DFT results

At the r2SCAN+D3(BJ) level, a neutral vacant Mo site (site 4 of 4) in Mo₄S₆TeSe (Cm) (24-atom simulation cell, with respect to the elemental phases) shows a formation enthalpy of 5.07 eV.
According to DFT (PBE), MnCoPtNi(110) (Pmm2) (thickness t = 4.3 Å) (remark: doubtful: it includes the strain energy of another functional's geometry) has an E_surf of 1.93 J/m^2.
According to r2SCAN meta-GGA, Ge substituting for Si (next to 4 Pt, 3 Ti and 2 Zr) in ZrTiPt₂Si₂ (Pmn2₁) (substituted fraction x = 1/8) has an a-axis lattice constant of 3.869 Å, a b-axis length of 6.512 Å, a cell parameter along the c axis of 7.479 Å, an average nearest-neighbor distance at the 9-coordinate dopant site of 2.660 Å and a volume change per atom of 0.678 %.
According to DFT-LDA, a slab model of the (010) surface of TiNbO₄ (~10 Å thick ({110} of the parent tetragonal lattice), outermost O replaced by Se) has a mean nearest-neighbour distance of 2.006 Å, a thickness between the outermost atoms of 11.07 Å and a substituent–host nearest-neighbor distance in the film of 2.564 Å.
At the r2SCAN+rVV10 level, the (11-20) surface of Cs2TiCl3Br3 (R3m) (11.1 Å film) shows an ionisation energy of 6.78 eV.
According to DFT (PBE), the (0001) surface of alpha-Al2O3 (R-3c) (4.4 Å film) has a mean nearest-neighbour distance of 1.748 Å, a slab thickness between the outermost nuclei of 2.780 Å and a separation of the closest pair of atoms of 1.711 Å.
According to PW91, Pt3CuAl4 (R3) (remark: doubtful: it includes the strain energy of another functional's geometry) has a formation energy of -0.86 eV atom⁻¹.
At the DFT (PBE) level, Pt₂GeSi(100) (Pmn2₁) (thickness t = 7.3 Å) shows an E_surf of 1.23 J/m^2.
According to HSE06@PBE, a neutral Al-on-In antisite defect (site 1 of 3) in In₃AlO₆ (R3) (40 atoms/cell) has a calculated largest gap near E_F of 3.522 eV and a calculated HOMO-LUMO energy gap ΔE_HL of 3.522 eV.
According to DFT (PBEsol), B2 CoFe(110) (thickness t = 7.9 Å) has an E_surf of 2.63 J/m^2.
At the DFT (PBE) level, YScN₂(110) (P4/mmm) (thickness t = 16.5 Å) shows a mean nearest-neighbour distance of 2.294 Å, a slab thickness between the outermost nuclei of 14.30 Å and a separation of the closest pair of atoms of 2.146 Å.
According to r2SCAN meta-GGA, the (010) surface of SnGeSb2Te5 (Cm) (12.4 Å film) has a calculated bandgap energy of 0.66 eV.
According to DFT (PBEsol), Ca₂Cl₃Br(11-20) (P-6m2) (thickness t = 7.1 Å) has an E_surf of 0.13 J/m^2.
According to DFT (PBEsol), Cu₂TlSe₂(100) (I4/mmm) (thickness t = 3.8 Å) has an E_surf of 0.36 J/m^2.
According to DFT (PBEsol), a 2D form of Ta₂Pt₂S₆TeSe (remark: doubtful) has a work function of 5.02 eV.
At the DFT-LDA level, Sb₄S₃Te₃ (C2/m) shows a separation of the closest pair of atoms of 2.641 Å.